Calculated properties

At$_3$Ir [#12]
functional: r2SCAN+rVV10 shifted to the HSE06 gap
refractive index (589 nm, 36° from c): 3.61
n$_b$(589 nm): 3.82
n (λ = 589 nm, E at 18° to a): 3.99

As$_2$O$_8$SbTl [#147]
functional: r2SCAN shifted to the HSE06 gap
refractive index for 589 nm light polarised normal to the c axis: 1.83
refractive index n$_c$ at 589 nm: 1.89

Cs2NaSb [P63/mmc]
functional: r2SCAN+rVV10 shifted to the HSE06 gap
refractive index for 589 nm light polarised normal to the c axis: 3.34
refractive index n$_c$ at 589 nm: 3.29

Au$_2$Br$_{11}$Cs$_3$ [#14]
functional: r2SCAN+rVV10 shifted to the HSE06 gap
n$_b$(589 nm): 2.37
refractive index (589 nm, 24° from c): 2.41
n (λ = 589 nm, E at 28° to a): 2.51

KLiWS4 [P21/m]
functional: r2SCAN+rVV10 shifted to the HSE06 gap
refractive index (589 nm, 14° from c): 2.44
n$_b$(589 nm): 2.49
n (λ = 589 nm, E at 30° to a): 2.57

GaInSe$_3$ [#11]
functional: r2SCAN+rVV10 shifted to the HSE06 gap
refractive index n$_c$ at 589 nm: 2.97
n$_b$(589 nm): 3.05
refractive index along a* (λ = 589 nm): 3.14

MoS$_2$Se$_4$W$_2$ [#156]
functional: r2SCAN shifted to the HSE06 gap + spin-orbit coupling
refractive index for 589 nm light polarised normal to the c axis: 4.63
refractive index n$_c$ at 589 nm: 3.17

Cl$_6$NaU [#12]
functional: r2SCAN+rVV10 shifted to the HSE06 gap
n$_b$(589 nm): 1.80
refractive index (589 nm, 28° from c): 1.81
n (λ = 589 nm, E at 44° to a): 1.81

I$_3$O$_9$Sc [#148]
functional: r2SCAN+rVV10 shifted to the HSE06 gap
refractive index for 589 nm light polarised normal to the c axis: 2.11
refractive index n$_c$ at 589 nm: 2.02

Zn2SiF8 [C2/m]
functional: r2SCAN shifted to the HSE06 gap
n$_b$(589 nm): 1.46
n (λ = 589 nm, E at 36° to a): 1.47
refractive index (589 nm, 37° from c): 1.47

CrNiO$_6$Sb [#102]
functional: r2SCAN+U shifted to the HSE06 gap
refractive index for 589 nm light polarised normal to the c axis: 2.69
refractive index n$_c$ at 589 nm: 3.51

As$_2$CeNa$_2$ [#164]
functional: r2SCAN+rVV10 shifted to the HSE06 gap
refractive index for 589 nm light polarised normal to the c axis: 4.12
refractive index n$_c$ at 589 nm: 3.43